Calculated properties

At the r²SCAN on HSE06 geometries level, Fe incorporated on the In sublattice in cubic InP (#216) (charge -1, spin 2, about D2d symmetry, nucleus: In with 4 P at 2.54 to 2.57 Å, 4.12 Å from the atom with the most spin, mean of 4 alike) shows a net unpaired spin inside the atomic Voronoi polyhedron of 0.016 electrons.

According to HSE06, Cd on Ga's site next to Mn on Ga's site in wurtzite GaN (P63mc) (charge +1, spin 1, about Cs symmetry, nucleus: Cd with 4 N at 2.15 to 2.28 Å, part of the defect, 3.24 Å from the atom with the most spin) has a net unpaired spin inside the atomic Voronoi polyhedron of 0.004 electrons, a l = 0 projected spin population in the atom's PAW sphere of 0.003 electrons, a local p-channel spin population (PAW-sphere projection) of 0.003 electrons and a d-projected spin magnetization within the atom's PAW sphere of -0.001 electrons.

According to HSE06, Ge incorporated on the Al sublattice adjacent to C incorporated on the N sublattice in w-AlN (charge -1, spin 1/2, about Cs symmetry, nucleus: C with 1 Ge at 1.91 Å and 3 Al at 1.93 to 1.95 Å, part of the defect, 1.91 Å from the atom with the most spin) (remark: this charge is never the stable one) has a net unpaired spin inside the atomic Voronoi polyhedron of 0.003 electrons.

According to r²SCAN on HSE06 geometries, a Si monovacancy adjacent to Ga incorporated on the Si sublattice in zinc-blende Si₀.₅Ge₀.₅ (an ordered alloy, charge 0, spin 1/2, about C1 symmetry, nucleus: Si with 4 Ge at 2.39 to 2.42 Å, 6.0 Å from the atom with the most spin) has a net unpaired spin inside the atomic Voronoi polyhedron of 0.026 electrons.